[r2SCAN meta-GGA] ordered MgSe₀.₅S₀.₅ (space group I-42d, no. 122) (remark: without LO-TO splitting): top zone-centre optical mode = 335 cm⁻¹
[r2SCAN+SOC] Ag2GeTeS2 (space group Imm2) (remark: The undoped crystal's own electrons and holes change the coefficient by 10 μV/K or more up to 10¹⁸ per cm³ at 600 K and up to 10¹⁹ at 900 K, and the second set's often at heavier doping and lower temperature too. Those values, of which some even have their sign reversed, hang on the gap, and on giving electrons and holes the same relaxation time. r2SCAN usually makes a gap too narrow. HSE06 gives these bands a gap of 0.97 eV): intrinsic electrical conductivity in the c direction divided by the relaxation time at 300 K = 0.00033 ×10¹⁸ per Ω m s, intrinsic electrical conductivity in the c direction divided by the relaxation time at 600 K = 0.050 ×10¹⁸ per Ω m s, intrinsic electrical conductivity in the c direction divided by the relaxation time at 900 K = 0.34 ×10¹⁸ per Ω m s
[HSE06+SOC] cubic perovskite strontium metasilicate, holes: thermoelectric power (TEP) at 300 K with doping of 1e+18 per cubic centimetre = 682 μV/K, thermoelectric power (TEP) at 300 K with doping of 1e+19 per cubic centimetre = 484 μV/K, thermoelectric power (TEP) at 300 K with doping of 1e+20 per cubic centimetre = 290 μV/K, thermoelectric power (TEP) at 300 K with doping of 1e+21 per cubic centimetre = 126 μV/K
[r2SCAN+SOC] LuYO₂(O₂) (space group Cm, no. 8), holes: thermoelectric power (TEP) at 600 K with doping of 1e+18 per cubic centimetre = 788 μV/K, thermoelectric power (TEP) at 600 K with doping of 1e+19 per cubic centimetre = 590 μV/K, thermoelectric power (TEP) at 600 K with doping of 1e+20 per cubic centimetre = 394 μV/K, thermoelectric power (TEP) at 600 K with doping of 1e+21 per cubic centimetre = 215 μV/K
[r2SCAN+rVV10] VS3 (space group P21/m), at 600 K: frequency at 50% cumulative lattice thermal conductivity for 100 nm grains = 83 cm⁻¹, frequency at 90% cumulative lattice thermal conductivity for 100 nm grains = 178 cm⁻¹
[HSE06+SOC] BaPbSi2O6 (space group Cmcm), electrons: thermoelectric power (TEP) at 600 K with doping of 1e+18 per cubic centimetre = -690 μV/K, thermoelectric power (TEP) at 600 K with doping of 1e+19 per cubic centimetre = -492 μV/K, thermoelectric power (TEP) at 600 K with doping of 1e+20 per cubic centimetre = -294 μV/K, thermoelectric power (TEP) at 600 K with doping of 1e+21 per cubic centimetre = -97 μV/K
[r2SCAN meta-GGA] BiMnS₂Cl (space group Pnma, no. 62) (remark: without LO-TO splitting): top zone-centre optical mode = 317 cm⁻¹
[r2SCAN meta-GGA] CaNb2O6 (space group C2/m): heat capacity per unit mass at constant volume and 298 K = 0.526 kJ/(kg K)
[r2SCAN meta-GGA] barium gallate (BaGa₂O₄) (space group Cmc2₁, no. 36): single-crystal elastic constant C44 = 40.2 GPa, single-crystal elastic constant C55 = 32.5 GPa, single-crystal elastic constant C66 = 33.9 GPa
[r2SCAN meta-GGA] Y2CoIr3 (space group R-3m): magnitude of ms(Co) with SOC = 1.74 Bohr magnetons
[r2SCAN+rVV10 and r2SCAN] Cd₂Ge₂As₃P (space group C2, no. 5) (remark: signs depend on the cell's orientation): piezoelectric constant d14 = 3.1 pC/N, piezoelectric constant d16 = -0.1 pC/N, piezoelectric constant d21 = 1.1 pC/N, piezoelectric constant d22 = 0.1 pC/N, piezoelectric constant d23 = -1.7 pC/N, piezoelectric constant d25 = -0.4 pC/N
[r2SCAN+SOC] Y₄C₇ (space group P2₁/c, no. 14) (remark: The undoped crystal's own electrons and holes change the coefficient by 10 μV/K or more up to 10¹⁹ per cm³ at 300 K, up to 10²⁰ at 600 K and up to 10²⁰ at 900 K, and the second set's often at heavier doping and lower temperature too. Those values, of which some even have their sign reversed, hang on the gap, and on giving electrons and holes the same relaxation time. r2SCAN usually makes a gap too narrow. HSE06 gives these bands a gap of 0.33 eV): undoped Seebeck coefficient along the best-conducting direction at 300 K = -134 μV/K, undoped Seebeck coefficient along the best-conducting direction at 600 K = -113 μV/K, undoped Seebeck coefficient along the best-conducting direction at 900 K = -110 μV/K, Seebeck coefficient α without doping (second most conductive axis, T = 300 K) = 88 μV/K, Seebeck coefficient α without doping (second most conductive axis, T = 600 K) = 73 μV/K, Seebeck coefficient α without doping (second most conductive axis, T = 900 K) = 51 μV/K
[r2SCAN meta-GGA] Mg₂ZnSnF₈ (space group Cmmm, no. 65): ωLO,max = 574 cm⁻¹
[HSE06+SOC] KMo3Se3 (space group P63/m), electrons: thermoelectric power (TEP) at 600 K with doping of 1e+18 per cubic centimetre = -3 μV/K, thermoelectric power (TEP) at 600 K with doping of 1e+19 per cubic centimetre = -4 μV/K, thermoelectric power (TEP) at 600 K with doping of 1e+20 per cubic centimetre = -7 μV/K, thermoelectric power (TEP) at 600 K with doping of 1e+21 per cubic centimetre = -35 μV/K
[HSE06+SOC] chalcopyrite CdSiSb₂, electrons: thermoelectric power (TEP) at 900 K with doping of 1e+18 per cubic centimetre = -552 μV/K, thermoelectric power (TEP) at 900 K with doping of 1e+19 per cubic centimetre = -376 μV/K, thermoelectric power (TEP) at 900 K with doping of 1e+20 per cubic centimetre = -224 μV/K, thermoelectric power (TEP) at 900 K with doping of 1e+21 per cubic centimetre = -98 μV/K
[r2SCAN+SOC] Ag₃InAl₂Se₆ (space group I-4, no. 82), holes (remark: The undoped crystal's own electrons and holes change the coefficient by 10 μV/K or more up to 10¹⁸ per cm³ at 900 K, and the second set's often at heavier doping and lower temperature too. Those values hang on the gap, and on giving electrons and holes the same relaxation time. r2SCAN usually makes a gap too narrow. HSE06 gives these bands a gap of 1.75 eV): thermoelectric power (TEP) at 900 K with doping of 1e+18 per cubic centimetre = 728 μV/K, thermoelectric power (TEP) at 900 K with doping of 1e+19 per cubic centimetre = 543 μV/K, thermoelectric power (TEP) at 900 K with doping of 1e+20 per cubic centimetre = 347 μV/K, thermoelectric power (TEP) at 900 K with doping of 1e+21 per cubic centimetre = 163 μV/K
[r2SCAN+U] Na₂NiF₅ (space group C2/c, no. 15): √⟨u_a²⟩ of F at 298 K = 0.147 Å, u_rms(F) along b at 298 K = 0.141 Å, √⟨u_c²⟩ of F at 298 K = 0.146 Å
[r2SCAN meta-GGA] Ag2ScInO4 (space group P-3m1), at 600 K: phonon thermal conductivity = 9.1 W/(m K), lattice thermal conductivity without isotope scattering = 9.1 W/(m K), lattice contribution to the thermal conductivity with 100 nm grains = 6.4 W/(m K), lattice thermal diffusivity = 3.3 mm²/s, constant-volume heat capacity = 2.75 MJ/(m³ K), heat-capacity-weighted mean anharmonic linewidth relative to frequency (%) = 8.0
[r2SCAN meta-GGA] CaPdP₂O₇ (space group Imma, no. 74), temperature: 300 K: cubic anharmonicity of the forces at classical thermal amplitudes as a percentage of the harmonic term = 13, four-phonon percentage of the total scattering rate of heat-carrying phonons = 8, wave-like tunneling share of κL in percent = 8
[r2SCAN meta-GGA] LaNi4Si (space group Cmmm): resistivity ρ at 300 K = 26.0 μΩ·cm
[r2SCAN meta-GGA] Rb₂PbO₃ (space group Cmc2₁, no. 36): longitudinal e_max = 0.39 C/m², largest longitudinal piezoelectric modulus d = 14.3 pC/N, max. shear d coefficient = 32.9 pC/N, abs(dh) = 1.9 pC/N, maximum longitudinal piezoelectric voltage coefficient = 156 mV m/N, largest squared electromechanical coupling coefficient for thickness vibration = 2.8 %
[r2SCAN meta-GGA] potassium yttrium polyphosphate (KYP₄O₁₂) (space group P2₁, no. 4): single-crystal elastic constant C44 = 31.9 GPa, single-crystal elastic constant C55 = 54.1 GPa, single-crystal elastic constant C66 = 42.7 GPa, single-crystal elastic constant C15 = -8.6 GPa, single-crystal elastic constant C25 = -13.5 GPa, single-crystal elastic constant C35 = 3.0 GPa
[r2SCAN meta-GGA] Ga₄TiO₈ (space group C2/m, no. 12): maximum phonon wavenumber = 813 cm⁻¹, first moment of the normalized phonon density of states = 393 cm⁻¹, Debye temperature from the mean phonon frequency = 754 K, width of the widest forbidden frequency range between phonon bands = 0 cm⁻¹, zero-point energy = 73.1 meV/atom, heat capacity per unit mass at constant volume and 298 K = 0.522 kJ/(kg K)
[DFT (PBEsol)] Hf₅Te₄ (space group I4/m, no. 87): resistivity ρ at 300 K = 63.0 μΩ·cm
[r2SCAN meta-GGA] ordered Zr₀.₁₂₅Ti₀.₈₇₅N (space group Fm-3m, no. 225): resistivity ρ at 300 K = 20.0 μΩ·cm
[r2SCAN meta-GGA] CaScRuO₆ (space group P-31c, no. 163): √⟨u_c²⟩ of O at 298 K = 0.107 Å, rms thermal displacement of O atoms normal to the c axis at 298 K = 0.094 Å
[r2SCAN meta-GGA] Sr₂Au₃ZnGe₄ (space group P-4m2, no. 115): median phonon energy weighted by contribution to the resistivity at 77 K = 6.8 meV
[PBEsol on HSE06 bands] wurtzite beryllium monoxide, electrons: energy of the highest-frequency phonon mode = 137 meV
[r2SCAN meta-GGA] ordered Mg₀.₅Hg₀.₅S (space group P-4m2, no. 115): mean on-site force constant Φii of Mg = 107 N/m, mean on-site force constant Φii of Hg = 70 N/m, mean on-site force constant Φii of S = 119 N/m
[r2SCAN meta-GGA] cubic lutetium sesquioxide: mean on-site force constant Φii of Lu = 261 N/m, mean on-site force constant Φii of O = 182 N/m
[r2SCAN meta-GGA] barium gadolinium fluoride (BaGdF₅) (space group C2/c, no. 15), temperature: 300 K: a-axis lattice thermal conductivity of a single 100 nm grain = 2.1 W/(m K), b-axis κph within one 100 nm crystallite = 1.2 W/(m K), c-axis lattice thermal conductivity of a single 100 nm grain = 1.9 W/(m K)
[r2SCAN+U] nickel orthovanadate (Ni₃V₂O₈) (space group Cmce, no. 64): saturation magnetisation μ_0M_s = 0.17 T